Calculated properties

Within HSE06 on r2SCAN geometries, a Zn atom (bonded to 4 O at 1.93 to 1.99 Å) in amorphous multicomponent oxide with In, Ga and Zn cations in a mole ratio of 5:1:6 (pristine structure from quench run 6) (remark: such values missed their lab check; a learned potential made the glass) is found to have a ⁶⁷Zn quadrupolar coupling constant C_Q of 26.7 MHz.
Sc on Al's site in Al2SbAs (space group P-4m2) (an ordered alloy) was studied in r2SCAN+rVV10, where its Bader charge on Sc for defect charge state q = 0 equals 1.63 e.
the reaction WBr5* + B* → WBr4* + BBr* on the W(110) surface was studied in harmonic transition-state theory on optB88-vdW//rev-vdW-DF2 (remark: the same calculation in rev-vdW-DF2 missed its lab check on barriers; close to its periodic image, so may depend on the cell's size; the path's real top is probably higher; only an estimate, as no saddle converged; further bonds break past the saddle), where its log10 of the forward rate constant in site⁻¹ s⁻¹ at 200 °C and unit coverages equals 8.5, its log10 of the forward rate constant in site⁻¹ s⁻¹ at 300 °C and unit coverages equals 9.3, its log10 of the forward rate constant in site⁻¹ s⁻¹ at 400 °C and unit coverages equals 9.8 and its log10 kb (s⁻¹ per site, unit coverages) at 300 °C equals 5.1.
The band of the bend of OH bonded to two Al and Hf (the lower in wavenumber of 2 such; one mode per cell) at the reacting site after the step O-H* + O-Hf(OH)3* → (O)2Hf(OH)2* + H2O (earlier: HfCl4 binds at O-H and loses Cl as HCl, then H2O replaces the grafted group's Cl with OH, releasing HCl (three times)) on hydroxylated α-Al2O3(0001) (15.3 bridging OH/nm²) (1.4 nm² supercell) was studied in GGA-PBEsol (remark: such values missed their lab check in r2SCAN+rVV10; the product may have lower forms), where its harmonic frequency ω equals 849 cm^-1.
Within HSE06 on r2SCAN geometries, an O atom (bonded to 4 In; 2.85 Å from the defect) at an O vacancy holding one H (charge +1; as H on metal; the missing O was bonded to 4 In; nearest metals In at 2.0 Å, In at 2.4 Å, In at 2.5 Å, In at 2.6 Å and In at 3.4 Å) in amorphous-phase In2O3 (remark: such values missed their lab check; a learned potential made the glass) is found to have a ¹⁷O quadrupole coupling constant (C_Q) of -1.86 MHz.
gaseous HfMeCl (name: chloro(methyl)hafnium) was studied in binary-encounter-Bethe (BEB) theory on G0W0 levels//ωB97X-D3(BJ) (remark: not checked against measurements), where its σ_max (total electron-impact ionization) equals 12.7 Å² and its peak position of the electron-impact ionization cross section equals 61 eV.
The Hf knock-on in HfO2 (baddeleyite-type P2_1/c (a < b < c, β = 99°), 7-fold coordinated by O, 192 atoms, T = 0 K, PKA direction [-0.66 0.46 -1], 10° from the direction toward a bonded neighbour, passing 0.4 Å from the O atom 2.2 Å ahead, one run at E_PKA = 61.6 eV) was studied in r2SCAN molecular dynamics, where its E_pot(t = 93.93 fs) − E_pot(perfect crystal) equals 37.55 eV, its E_pot(t = 138.92 fs) − E_pot(perfect crystal) equals 44.06 eV, its E_pot(t = 207.36 fs) − E_pot(perfect crystal) equals 35.67 eV, its E_pot(t = 309.34 fs) − E_pot(perfect crystal) equals 34.47 eV, its E_pot(t = 463.69 fs) − E_pot(perfect crystal) equals 28.44 eV and its E_pot(t = 694.69 fs) − E_pot(perfect crystal) equals 22.81 eV.
Within r²SCAN, an O vacancy with added 2 F near the interface of SiO2 on the polar faces of 4H-SiC (5.0 Å into the amorphous SiO2 from interface 1, the Si face, (0001), of 4H-SiC against SiO2) (remark: one site in one model; shallow levels aren't counted) is found to have a q (stable for all EF in the 4H-SiC gap) of 0.00 e.
Carbon-site phosphorus neighboring a hydrogen interstitial (P(C)–H(i)) in 4H-SiC (at a hexagonal (h) C lattice site, total spin moment 0 μB in the +2 charge state and 1 μB in the +1 charge state, a metastable rather than ground state in the +2 charge state) was studied in r²SCAN (remark: one charge is never the lowest (negative U); the pair isn't bound at some charges; this method missed its lab check), where its ε(2+/1+) − Ev equals 1.16 eV and its Ec − ε(2+/1+) equals 1.45 eV.
Sn at the (11-23)[1-100] symmetric tilt grain boundary in hcp Ru (substituting for Ru, 3.63 solute atoms per nm²) was studied in r2SCAN + Landauer transport (remark: this method missed its lab check on pure metals' clean boundaries; may not be converged), where its added area-specific resistance vs. the undoped boundary equals 0.045 fΩ m², its ASR (area-specific resistance) equals 0.694 fΩ m², its average electron reflection coefficient equals 54.7 % and its ballistic Landauer conductance per unit area equals 0.7884 ×10¹⁵ S/m².
A C atom (in C8H13Pt; bonded to 3 C and Pt) of the adsorbed product of the step Pt(MeCp)Me3 → Pt(MeCp)Me2* + Me* on bare (111)-oriented rhodium surface (1.01 nm⁻² coverage) was studied in RPBE ΔSCF on r2SCAN+rVV10 geometries (remark: not checked against measurements; the product may have lower forms; a charge-transfer final state, so the main line may lie higher), where its core-level C 1s binding-energy shift (relative to C bonded to 3 C and Pt in gaseous Pt(MeCp)Me3, after adding the adsorbate-free surface's work function) equals -1.52 eV.
Within HISS, aluminum-site tantalum (TaAl) in 2H-AlN (μ_tot(q = +2) = 0 μB, μ_tot(q = +1) = 1 μB) (remark: such values missed their lab check) is found to have a PL band width W(0 K) for electron capture by the +2 state of 0.50 eV and a PL FWHM (0 K, hole capture, initial charge +1) of 0.53 eV.